DFT results

Compound	Symmetry	System	Theory	Mean isomer shift against CaSnO3 or SnO2 [mm/s]
V2GaSn2	Cmce	119Sn Mössbauer spectrum	r2SCAN	1.98
Sn4I7Br	P3m1, No. 156	Sn-119 Moessbauer spectrometry	r2SCAN+rVV10	4.08
GdSn2	Cmcm, No. 63	Sn-119 Moessbauer spectrometry	r2SCAN	2.17
Sn3AsSe2	I4/mmm, No. 139	Sn-119 Moessbauer spectrometry	r2SCAN+rVV10	3.25
Ba2Pd4Sn3As	P-4m2, No. 115	Sn-119 Moessbauer spectrometry	r2SCAN	2.02
Ba3Sn2As4	P2_1/c, No. 14	Sn-119 Moessbauer spectrometry	r2SCAN+rVV10	1.87
La2PdAg3Sn4	P-4m2, No. 115	Sn-119 Moessbauer spectrometry	r2SCAN	1.92
Y7Ru6Sn23	P-3m1, No. 164	Sn-119 Moessbauer spectrometry	r2SCAN	2.11
CaSn3(P2O7)2	P2_1/c, No. 14	Sn-119 Moessbauer spectrometry	r2SCAN	3.47
Pt3Sn2	Cmcm, No. 63	Sn-119 Moessbauer spectrometry	r2SCAN	1.58
La2RhSn6	Amm2, No. 38	Sn-119 Moessbauer spectrometry	r2SCAN	2.06
Ba2AuSn3	Fmmm	119Sn Mössbauer spectrum	r2SCAN	1.96
Ca4ScSn3	I4/mcm, No. 140	Sn-119 Moessbauer spectrometry	r2SCAN	1.84
BeZnSn2As4	I-4	119Sn Mössbauer spectrum	r2SCAN	1.81
La2Rh3AgSn4	P-4m2, No. 115	Sn-119 Moessbauer spectrometry	r2SCAN	1.69
Ti2Fe3Sn2	R3m	119Sn Mössbauer spectrum	r2SCAN	1.44